Simulation summary

According to TASK, Cr4SeS7 (space group Cm) has a CBM effective mass of 1.33 m_e.
According to HSE06, CaPtSiGe₂ (space group I4mm) (biaxial ε∥ = -1.2%, (110) plane) has a density of states within about 0.2 eV of the Fermi energy of 0.269 states/eV per atom, a ΔE vs. the undeformed cell of 2.543 meV/atom and an average in-plane normal stress (+ tensile, − compressive) of -1.808 GPa.